Computed values

Calculations on the γ-line for a rigid shift of 1/3[2-1-10] on the (0001) plane of hexagonal SiC (carborundum) in P63mc (4H, shuffle-set plane) with LDA on r²SCAN geometries (remark: not checked against measurements) yield an unstable SFE with out-of-plane relaxation only of 4001 mJ/m².